Calculated properties

crystal & space group & functional & mean La–neighbor distance (4 nearest neighbors) [Å] \\
\hline
triclinic Bi3 La1 O12 Sc4 & P1 & PBEsol & 2.427 \\